First-principles data

compound & space group & theory & cell parameter a [Å] & lattice constant b [Å] & c lattice constant [Å] & calculated density [g cm⁻³] & mean nearest-neighbour (NN) spacing [Å] & interaxial angle β in the conventional cell [deg] \\
\hline
Ga$_3$NPAs & No. 8 & PBEsol & 12.22 & 3.674 & 5.150 & 5.210 & 2.113 & 114.9 \\